Calculated properties

Calculations on a MoTi₃C₄(010) slab (C2/m) (7.6 Å thick) with DFT (r2SCAN) yield a nearest-neighbor distance averaged over all atoms of 2.068 Å, a film thickness measured between the outermost atomic centers of 6.204 Å and a minimum atomic pair distance r_min of 1.993 Å. Calculations on a ZrAl₂PbO₆(101̄0) slab (P3̄m1) (6.0 Å thick) with HSEsol yield a calculated band gap Eg of 3.3 eV. Calculations on the (11-20) surface of Co3AgCu3 (R3m) (3.8 Å film) with DFT (LDA) (remark: doubtful) yield a spin polarisation in the vicinity of the Fermi level of -65.63 %. Calculations on a neutral vacant N site in WZrN (P4/nmm) (24-atom host supercell, chemical potentials taken from the elemental phases) with DFT (PBEsol) yield a formation energy of 0.3 eV. Calculations on a Hf dopant on an Al site in AlWO₄ (C2/m) (1 of 6 replaced) with DFT (r2SCAN) (remark: doubtful: the cell's symmetry or starting geometry may have kept it from a lower structure) yield a b of 5.868 Å and a volume change per atom of 3.718 %. Calculations on the (100) surface of Sr2Zr2Sb2OF2 (I4/mmm) (4.3 Å film) with hybrid DFT (HSE06) (remark: doubtful: it includes the strain energy of another functional's geometry) yield a surface energy γ of 0.9 J/m2. With DFT (r2SCAN), we obtain for BiIn₆Ti₁₅As₂ (Fmmm) a D_calc of 6.868 g/cm3, a nearest-neighbor distance averaged over all atoms of 2.822 Å, a lattice parameter a of 5.853 Å, a b of 16.64 Å, a lattice constant c of 17.53 Å and an average distance from Bi to its 12 nearest neighbors of 2.931 Å. Calculations on an Al₃Ag(001) slab (P4/nmm) (15.8 Å thick) with hybrid DFT (HSE06) yield a calculated band gap Eg of 0.0 eV. Calculations on SnPd₈ (I4/mmm) with SevenNet-l3i5 (machine-learned potential) yield a B0 of 157 GPa. With DFT (PBEsol), we obtain for a neutral vacant Zr site (site 2 of 2) in CrTi₂Zr₂N₅ (R3m) (simulation box of 40 atoms) (remark: doubtful) a total magnetic moment per cell of 8.386 μB. With PET-OMat-S+D3(BJ) (machine-learned potential), we obtain for Nb substituting for Sn in ZrTi2SnS8 (P2/m) (1 in 4) a substitution energy E_sub of -1.9 eV. Calculations on an I dopant on a Se site in ordered Cd₀.₂Zn₀.₈S₀.₈Se₀.₂ (I4̄m2) (1 of 5 replaced) with DFT (r2SCAN) yield a substitution energy E_sub of 2.2 eV. Calculations on an Ag₂Pd₅La(100) slab (I4/mmm) (6.2 Å thick) with DFT (r2SCAN) yield a nearest-neighbor distance averaged over all atoms of 2.780 Å, a film thickness measured between the outermost atomic centers of 4.335 Å and a minimum atomic pair distance r_min of 2.713 Å. With PBEsol+D3(BJ), we obtain for a Sn dopant on a Bi site (site 2 of 2) in Bi₄CuTe₇ (P3̄m1) (1 of 12 replaced) a D(E) averaged from about 0.4 eV below to about 0.4 eV above EF of 0.485 states/eV per atom. With DFT (PBEsol), we obtain for a Pb dopant on a Ga site in Ga₂TiF₈ (C2/m) (1 of 6 replaced) a substitution energy E_sub of 1.6 eV. With r2SCAN+D3(BJ)-ATM, we obtain for a Cs₂TeCl₄I₂(101) slab (I4/mmm) (6.3 Å thick) an EA of 3.5 eV.